{"compound": "In2SiS3", "space_group": "P-1", "system": "holes", "method": "r²SCAN + SOC", "highest power factor over relaxation time (300 K) [×10¹⁰ W/(m K² s)]": 11, "highest power factor over relaxation time (600 K) [×10¹⁰ W/(m K² s)]": 26, "highest power factor over relaxation time (900 K) [×10¹⁰ W/(m K² s)]": 37}